Crystal	Case	Method	Remark	²H quadrupole coupling constant C_Q [MHz]	Electric field gradient asymmetry parameter
amorphous InGaZnO₄	H atom (of a hydroxyl; nearest O at 0.981 and 2.00 Å; its O has Ga at 1.90 Å (which has 4 O), In at 2.17 Å (5 O)) at interstitial H (charge +1; as a hydroxyl; nearest metals Ga at 2.5 Å, Ga at 2.6 Å, In at 2.6 Å, Ga at 2.9 Å and Zn at 3.1 Å)	HSE06 on r2SCAN geometries	such values missed their lab check, which had only other elements; a learned potential made the glass	0.248	0.12